Computed values

Calculations on the reaction Si-Si + H2 → Si-H + H-Si of one molecule with one Si-Si bond in x = 1.5 composition of a-SiOₓ modeled by Si₄₄O₆₆ (at one 2.36 Å bond picked for a low transition state and for a low product, with the attacked Si bonded to 2 O and 2 Si, and the leaving Si to 2 O and 2 Si at angles of 100°, 101° and 108° to the bond, in the product) with r²SCAN+rVV10 (remark: the glass is a bond-switching model) yield a distance of the leaving Si from the Si under attack of 3.59 angstrom, a Si···H separation of the attacked centre and the guest molecule's attacking atom of 1.48 angstrom, an internuclear distance r between the attacking and transferred H atoms of the molecule of 3.92 angstrom and an interatomic distance between the departing Si and the migrating H of 1.49 angstrom.
Calculations on the reaction Si-Si + HCl → Si-Cl + H-Si of one molecule with one Si-Si bond in amorphous SiOₓ with x = 1.75 (modelled as Si40O70) (at one 2.29 Å bond picked as typical, with the attacked Si bonded to 3 O and 1 Si, and the leaving Si to 3 O and 1 Si at angles of 108°, 109° and 111° to the bond, in the product) with r²SCAN+rVV10 (remark: the glass is a bond-switching model) yield a distance of the leaving Si from the Si under attack of 3.96 angstrom, a distance of the molecule's chlorine atom from the attacked silicon atom of 2.00 angstrom, a d(Cl_molecule–H_transferred) of 4.63 angstrom and an interatomic distance between the departing Si and the migrating H of 1.46 angstrom.
Calculations on the reaction Si-Si + H2S → Si-SH + H-Si of one molecule with one Si-Si bond in amorphous hydrogenated silicon carbide (a-SiC:H) containing 42 at.% hydrogen (Si₄₀C₄₄H₆₀ model) (at one 2.39 Å bond picked for a low product, with the attacked Si bonded to 2 C and 2 Si, and the leaving Si to 1 H, 2 C and 1 Si at angles of 98°, 116° and 116° to the bond, with the molecule beside it, before it reacts) with r²SCAN+rVV10 (remark: the glass is a bond-switching model) yield a distance of the leaving Si from the Si under attack of 2.38 angstrom, a distance of the molecule's sulfur atom from the attacked silicon atom of 4.86 angstrom, a d(S_molecule–H_transferred) of 1.34 angstrom and an interatomic distance between the departing Si and the migrating H of 5.59 angstrom.